Calculated properties

Q: What does r2SCAN+rVV10 give for Ge(111) with a full H monolayer, one per outermost Ge, plus 1.6 adsorbed O per nm² (1.25 nm² cell) (remark: from a provisional projection)?
A: The mean ICOHP of the O–Ge bonds of added O with 1 Ge and 1 H neighbors is -6.90 eV, the mean O-Ge bond order ICOBI for added O bonded to 1 Ge and 1 H is 0.80, the mean oxygen–hydrogen ICOHP for newly added oxygen bonded to 1 germanium and 1 hydrogen is -9.14 eV and the ICOBI O–H bond order averaged over added O with 1 Ge and 1 H neighbors is 0.81.